Simulation summary

| Compound | Symmetry | Case | experiment | Method | Remark | Result |
|---|---|---|---|---|---|---|
| tetragonal ZrHfCN | I-4m2 | - | - | DFT-PBEsol | - | E_f -1.5 eV/atom |
| tetragonal CaMnSi(100) | P4/nmm | 9.8 Å film | - | PBE+D2 | - | theoretical bandgap energy 0.0 eV |
| alpha-quartz SiO₂(0001) | - | 16.3 Å film | SiO2 (quartz, P3121): mean surface energy 0.78 J/m² (powder) | DFT (LDA) | doubtful: it includes the strain energy of another functional's geometry | surface energy σ 2.6 J m-2 |
| monoclinic Cu₂InAlO₄(010) | C2/m | 4.6 Å film | - | DFT-PBE | - | theoretical bandgap energy 0.4 eV |
| monoclinic SnGeBi₄S₈ | C2/m | sheet, 2 layers | - | rVV10 | - | theoretical bandgap energy 0.6 eV |
| LiMg2Ag | Fm-3m | (110) surface, 9.4 Å film | - | WC | - | density of electronic states g(E) within roughly 0.2 eV on either side of the Fermi level 0.436 states/eV per atom |
| trigonal Zn₂SeTe(11-20) | P3m1 | 4.1 Å film | - | PBE+D3 | - | E_vac − E_CBM 3.0 eV |
| orthorhombic SrCaC₂As₄ | Pmmm | sodium incorporated on the strontium sublattice (Na_Sr), 1 in 4 | - | revPBE | - | density of electronic states g(E) within roughly 0.4 eV on either side of the Fermi level 0.184 states/eV per atom |
| zinc-blende SiGe | F-43m | neutral Si-on-Ge antisite, 32-atom cell | - | DFT-r2SCAN | - | average outward breathing displacement of the defect's nearest neighbours -0.034 Å; largest displacement of a host atom 0.034 Å |
| Th3Sc | Pm-3m | - | - | r²SCAN+rVV10 | doubtful | density of electronic states g(E) within roughly 0.4 eV on either side of the Fermi level 1.442 states/eV per atom; ΔE_mix vs. Fm-3m Th and Fm-3m Sc 49.88 meV/atom |
| monoclinic Ta₂NbGe₃Si₃(001) | C2 | 20.0 Å film | - | DFT-PBE | - | work function 4.3 eV |
| LiO₄Br | - | chlorine incorporated on the bromine sublattice (Cl_Br) in a sheet, 1 in 4 | - | DFT-PBE | - | E_vac − E_CBM 4.6 eV |